First-principles data

HSE06 gives Au on Si's site next to N on Si's site in diamond cubic Si (space group Fd-3m) (charge +1, spin 1/2, about C1 symmetry, nucleus: Au with 3 Si at 2.42 to 2.44 Å, part of the defect, 2.42 Å from the atom with the most spin) (remark: transition-metal guests' couplings missed their lab check; the orbital term is left out, and may be large) an A(¹⁹⁷Au) principal value (smallest in magnitude) of -11.5 MHz, a middle-magnitude ¹⁹⁷Au hyperfine A-tensor eigenvalue of -67.0 MHz, a principal component of the ¹⁹⁷Au HFC tensor with the largest absolute value of -74.9 MHz and a core-polarization part of the isotropic ¹⁹⁷Au hyperfine coupling of -3.23 MHz.